tetragonal Ga2GeS (space group I-42d)
functional: r²SCAN
phononic thermal conductivity κ_ph parallel to the crystallographic a axis at 300 K from the BTE at the r2SCAN level: 9.34 W/mK
b-axis κ_l at T = 300 K obtained by solving the BTE with the r²SCAN functional: 9.34 W/mK
c-axis κ_lat at 300 K from first-principles Boltzmann transport (r²SCAN): 9.41 W/mK
phonon mean free path at 50% cumulative lattice thermal conductivity at 300 K (BTE, r2SCAN): 108.5 nm
isotopically pure average lattice thermal conductivity at 300 K (r2SCAN, BTE): 9.52 W/mK
four-phonon (4ph) share of scattering among the phonons responsible for heat transport at 300 K from the Peierls–Boltzmann equation in r2SCAN: 7.8 %

Cs2HfS3 (space group Cmcm)
functional: r2SCAN+rVV10
phononic thermal conductivity κ_ph parallel to the crystallographic a axis at 300 K from the BTE at the r2SCAN level: 0.45 W/mK
b-axis κ_l at T = 300 K obtained by solving the BTE with the r²SCAN functional: 0.55 W/mK
c-axis κ_lat at 300 K from first-principles Boltzmann transport (r²SCAN): 1.24 W/mK
phonon mean free path at 50% cumulative lattice thermal conductivity at 300 K (BTE, r2SCAN): 4.4 nm
isotopically pure average lattice thermal conductivity at 300 K (r2SCAN, BTE): 0.76 W/mK
four-phonon (4ph) share of scattering among the phonons responsible for heat transport at 300 K from the Peierls–Boltzmann equation in r2SCAN: 19.9 %

tetragonal Mg30CdZnO32 (space group P4/mmm)
functional: r²SCAN
phononic thermal conductivity κ_ph parallel to the crystallographic a axis at 300 K from the BTE at the r2SCAN level: 21.61 W/mK
b-axis κ_l at T = 300 K obtained by solving the BTE with the r²SCAN functional: 21.61 W/mK
c-axis κ_lat at 300 K from first-principles Boltzmann transport (r²SCAN): 20.42 W/mK
phonon mean free path at 50% cumulative lattice thermal conductivity at 300 K (BTE, r2SCAN): 323.9 nm
isotopically pure average lattice thermal conductivity at 300 K (r2SCAN, BTE): 22.12 W/mK
four-phonon (4ph) share of scattering among the phonons responsible for heat transport at 300 K from the Peierls–Boltzmann equation in r2SCAN: 3.6 %

tetragonal BaLa2ZnO5 (space group I4/mcm)
functional: r²SCAN
phononic thermal conductivity κ_ph parallel to the crystallographic a axis at 300 K from the BTE at the r2SCAN level: 2.39 W/mK
b-axis κ_l at T = 300 K obtained by solving the BTE with the r²SCAN functional: 2.39 W/mK
c-axis κ_lat at 300 K from first-principles Boltzmann transport (r²SCAN): 2.80 W/mK
phonon mean free path at 50% cumulative lattice thermal conductivity at 300 K (BTE, r2SCAN): 15.2 nm
isotopically pure average lattice thermal conductivity at 300 K (r2SCAN, BTE): 2.53 W/mK
four-phonon (4ph) share of scattering among the phonons responsible for heat transport at 300 K from the Peierls–Boltzmann equation in r2SCAN: 10.3 %

monoclinic bismuth scandate (space group C2/c)
functional: r²SCAN
phononic thermal conductivity κ_ph parallel to the crystallographic a axis at 300 K from the BTE at the r2SCAN level: 2.83 W/mK
b-axis κ_l at T = 300 K obtained by solving the BTE with the r²SCAN functional: 2.26 W/mK
c-axis κ_lat at 300 K from first-principles Boltzmann transport (r²SCAN): 2.37 W/mK
phonon mean free path at 50% cumulative lattice thermal conductivity at 300 K (BTE, r2SCAN): 11.8 nm
isotopically pure average lattice thermal conductivity at 300 K (r2SCAN, BTE): 2.53 W/mK
four-phonon (4ph) share of scattering among the phonons responsible for heat transport at 300 K from the Peierls–Boltzmann equation in r2SCAN: 15.1 %

La4In4O11 (space group P1)
functional: r²SCAN
phononic thermal conductivity κ_ph parallel to the crystallographic a axis at 300 K from the BTE at the r2SCAN level: 2.04 W/mK
b-axis κ_l at T = 300 K obtained by solving the BTE with the r²SCAN functional: 1.85 W/mK
c-axis κ_lat at 300 K from first-principles Boltzmann transport (r²SCAN): 1.91 W/mK
phonon mean free path at 50% cumulative lattice thermal conductivity at 300 K (BTE, r2SCAN): 33.2 nm
isotopically pure average lattice thermal conductivity at 300 K (r2SCAN, BTE): 1.94 W/mK
four-phonon (4ph) share of scattering among the phonons responsible for heat transport at 300 K from the Peierls–Boltzmann equation in r2SCAN: 13.5 %

rhombohedral In2(CN2)3 (space group R-3c)
functional: r²SCAN
phononic thermal conductivity κ_ph parallel to the crystallographic a axis at 300 K from the BTE at the r2SCAN level: 3.41 W/mK
b-axis κ_l at T = 300 K obtained by solving the BTE with the r²SCAN functional: 3.41 W/mK
c-axis κ_lat at 300 K from first-principles Boltzmann transport (r²SCAN): 6.59 W/mK
phonon mean free path at 50% cumulative lattice thermal conductivity at 300 K (BTE, r2SCAN): 22.7 nm
isotopically pure average lattice thermal conductivity at 300 K (r2SCAN, BTE): 4.48 W/mK
four-phonon (4ph) share of scattering among the phonons responsible for heat transport at 300 K from the Peierls–Boltzmann equation in r2SCAN: 33.0 %

monoclinic Mg2Si2As3P (space group C2)
functional: r²SCAN
phononic thermal conductivity κ_ph parallel to the crystallographic a axis at 300 K from the BTE at the r2SCAN level: 18.01 W/mK
b-axis κ_l at T = 300 K obtained by solving the BTE with the r²SCAN functional: 17.02 W/mK
c-axis κ_lat at 300 K from first-principles Boltzmann transport (r²SCAN): 17.66 W/mK
phonon mean free path at 50% cumulative lattice thermal conductivity at 300 K (BTE, r2SCAN): 221.2 nm
isotopically pure average lattice thermal conductivity at 300 K (r2SCAN, BTE): 17.84 W/mK
four-phonon (4ph) share of scattering among the phonons responsible for heat transport at 300 K from the Peierls–Boltzmann equation in r2SCAN: 7.5 %